DFT results

Formula  Symmetry  System  Method  Remark  Result
zircon-type hafnium orthosilicate  -  substitutional lanthanum on the hafnium site (La<sub>Hf</sub>), charge +1, spin 1, about C1 symmetry, nucleus: Hf with 8 O at 2.04 to 2.29 Å, 2.08 Å from the atom with the most spin, mean of 2 alike  HSE06  the defect's images may have set the spin's place; the isotropic part lacks core polarization  ¹⁷⁷Hf principal hyperfine coupling constant (smallest in magnitude) -8.40 MHz; ¹⁷⁷Hf HFC principal value A<sub>ii</sub> (second largest in magnitude) -8.87 MHz; principal component of A(¹⁷⁷Hf) with the largest absolute value -9.53 MHz
Al_Hf at the 180° domain wall on (010) in polar orthorhombic HfO<sub>2</sub> (space group Pca2_1)  -  tetragonal pattern not reversed, polar layers in register, biaxially strained -2% across the polar axis, charge -1, defect at (0, 0, 0) of the non-polar parent's unit cell, 52 Å² of wall per defect, wall moves with O kept in its cation tetrahedron  PBEsol on r²SCAN+rVV10 geometries  not checked against measurements  domain-wall motion barrier without the defect, for the same wall area 0.131 eV
IGZO  R3m  substitutional cobalt on the indium site (Co<sub>In</sub>), ordered cell, defect charge +1, 1 unpaired spin  r²SCAN  -  smallest eigenvalue of the on-site force-constant matrix of Co 18.4 eV/Å²; intermediate principal on-site spring constant k<sub>mid</sub> of cobalt 25.9 eV/Å²; on-site spring constant k<sub>max</sub> of cobalt in the direction of greatest stiffness 25.9 eV/Å²
the fourth transition state in the aqueous cleavage of the Si-O bond of SiF3-OHf(OH)3 (a cluster model of a silicate of Hf) by OH⁻  -  3 further explicit waters, etchant at 1 mol/L, associative path; at this point: Si-O breaks  ωB97M-V/SMD//B3LYP-D4  -  Wiberg index of the scissile Si–O bond to the leaving group 0.06; IAO partial charge of the central Si 1.99 e; IAO partial charge of the leaving oxygen atom -0.90 e
N2H4 adsorbed on Mo(110) precovered with 2.3 (EtCp) per nm²  -  1.75 nm² cell  rev-vdW-DF2  this method missed its lab check on clean surfaces; the clean surface's cell may differ in width  coverage-induced change in adsorption energy from the clean surface (positive if weaker) 0.75 eV
an N vacancy with added F near the interface of Si3N4 on Si(001)  -  3.7 Å into the amorphous Si3N4 from interface 1  HISS  one site in one model; not checked against measurements  energy released on binding a free F atom, with the defect in charge state +1 both before and after 4.12 eV; energy released on binding a free F atom, with the defect in charge state 0 both before and after 5.40 eV; energy required to remove F as a free atom with E<sub>F</sub> at the top of the Si valence band 5.40 eV; E<sub>b</sub> vs. free F atom (E<sub>F</sub> at Si midgap, positive if bound) 5.31 eV; F detachment energy to a free atom (electron chemical potential at the Si conduction band bottom, positive if bound) 4.98 eV
alpha-Al2O3  R-3c  Rh on Al's site, charge -1, spin 1/2, about C1 symmetry, nucleus: O with 3 Al at 1.77 to 1.89 Å and 1 Rh at 2.16 Å, 2.16 Å from the atom with the most spin  HSE06  -  isotropic hyperfine parameter a for ¹⁷O -76.7 MHz; ¹⁷O dipolar hyperfine coupling T (A∥ = a<sub>iso</sub> + 2T) -14.0 MHz; oxygen-17 quadrupole coupling constant (QCC) 2.17 MHz; asymmetry parameter η 0.57; N↑ − N↓ in the atom's Voronoi cell 0.082 electrons; s-orbital spin population in the atom's PAW sphere 0.009 electrons
amorphous phase of GeO<sub>2</sub>  -  reaction Ge-O + HCl → Ge-Cl + H-O of one molecule with one Ge-O bond, for one representative 1.74 Å Ge–O bond, attacked Ge coordinated by 4 O, leaving O by 2 Ge, Ge–O–Ge angle 127°  rev-vdW-DF2 on r²SCAN+rVV10 geometries  the same calculation in r2SCAN+rVV10 missed its lab check on reaction energies; a learned potential made the glass; the attacked bond doesn't fully break  ΔE<sub>r</sub> with respect to the isolated gas molecule and the empty glass host (exothermic if < 0) 0.33 eV